r2SCAN+rVV10 run on L10 MnPd [P4/mmm, no. 123], Bi_{Mn}, 1-in-16 replacement (remark: doubtful: it includes the strain energy of another functional's geometry) finished: substitution energy = 0.94 eV
r2SCAN+D3(BJ) run on monoclinic Cs6GaBAs4 [C2, no. 5] (remark: doubtful: it includes the strain energy of another functional's geometry) finished: formation enthalpy = -0.55 eV atom⁻¹